Computed values

| Crystal | Space group | Case | Functional | Remark | Isotropic hyperfine parameter a(⁶⁹Ga) [MHz] | b(⁶⁹Ga) (axial hf term, A∥ = a + 2b) [MHz] |
|---|---|---|---|---|---|---|
| wurtzite GaN | P63mc | Co on Ga's site, charge 0, spin 2, about Cs symmetry, nucleus: Ga with 4 N at 1.94 to 1.96 Å, 3.18 Å from the atom with the most spin, mean of 2 alike | DD-PBE0 on HSE06 geometries | the isotropic part lacks core polarization | -0.83 | 0.99 |